Simulation summary

Within HISS, the (100) surface of Zr2AuGe2 (P4/mbm) (6.8 Å film) is found to have a density of electronic states g(E) within roughly 0.2 eV on either side of the Fermi level of 0.608 states/eV per atom.
The (1 0 0) surface of chromium arsenide (Cr2As) (P4/nmm, tetragonal) (film thickness 5.2 Å) was studied in GGA-PBEsol (remark: doubtful), where its density of electronic states g(E) within roughly 0.2 eV on either side of the Fermi level equals 0.841 states/eV per atom, its spin polarization ratio near the Fermi energy equals 16.54 % and its maximum site-projected spin moment equals 2.715 μB.
The (1 0 0) surface of TiPdNiAu intermetallic (I-4m2, tetragonal) (film thickness 9.6 Å) was studied in GGA-PBEsol, where its density of electronic states g(E) within roughly 0.2 eV on either side of the Fermi level equals 0.817 states/eV per atom.
Within HSE, the (0 0 1) surface of CuIn4 intermetallic (P4/nbm, tetragonal) (film thickness 11.5 Å) is found to have a density of electronic states g(E) within roughly 0.2 eV on either side of the Fermi level of 0.421 states/eV per atom.
Within DFT-LDA, the (11-20) surface of Y4CuZn2Ga (R-3m) (4.9 Å film) is found to have a density of electronic states g(E) within roughly 0.2 eV on either side of the Fermi level of 1.250 states/eV per atom.
Within r²SCAN, a film, in (001) orientation, of SrMgZn intermetallic (ca. 8 Å thick, in the ordered crystal's own setting, outermost Sr sites occupied by Eu) is found to have a density of electronic states g(E) within roughly 0.2 eV on either side of the Fermi level of 0.926 states/eV per atom, a spin polarization ratio near the Fermi energy of 6.76 % and a maximum site-projected spin moment of 7.008 μB.
IrRhIn2 (Fm-3m) was studied in GGA-PBEsol, where its density of electronic states g(E) within roughly 0.2 eV on either side of the Fermi level equals 0.578 states/eV per atom and its average vF equals 3.964 10⁵ m/s.
Within HSE, the (11-20) surface of Ti4CuGaN2 (P-6m2) (4.4 Å film) is found to have a density of electronic states g(E) within roughly 0.2 eV on either side of the Fermi level of 0.537 states/eV per atom.